DFT results

Task: estimate the r2SCAN+rVV10 result for Sn2SBr2 in No. 166.
Answer: ΔHf -0.8 eV/atom

Q: What does r2SCAN meta-GGA give for KAg3S2 in No. 166?
A: The ΔHf is -0.4 eV/atom.

Task: estimate the DFT-LDA result for Li2AgAsI6 in R-3 (remark: doubtful: it includes the strain energy of another functional's geometry).
Answer: ΔHf -0.9 eV/atom

Task: estimate the HSE06 hybrid DFT result for PbTa7O9 in No. 123.
Answer: ΔHf -2.1 eV/atom

Q: What does HSE06 hybrid DFT give for Sc4SiSe3 in No. 65?
A: The ΔHf is -1.6 eV/atom.

Task: estimate the MACE-MPA-0 (machine-learned potential) result for Cu2ZnTiTe4 in Aem2.
Answer: ΔHf -0.3 eV/atom

Q: What does HSE06 hybrid DFT give for NiPtPdCu in F-43m?
A: The ΔHf is -0.2 eV/atom.

Q: What does BEEF-vdW give for Ag10Au2In3Bi in No. 47 (remark: doubtful: it includes the strain energy of another functional's geometry)?
A: The ΔHf is 0.0 eV/atom.

Task: estimate the PET-OMat-S (machine-learned potential) result for RhCu5 in Amm2.
Answer: ΔHf 0.0 eV/atom

Q: What does rSCAN give for Rh3Zn2As in No. 164 (remark: doubtful: it includes the strain energy of another functional's geometry)?
A: The ΔHf is -0.5 eV/atom.

Q: What does r2SCAN meta-GGA give for ZrGeO4 in R-3m?
A: The ΔHf is -2.4 eV/atom.

Task: estimate the HSE06 hybrid DFT result for Mo6SnPb in No. 200 (remark: doubtful: it includes the strain energy of another functional's geometry).
Answer: ΔHf 0.2 eV/atom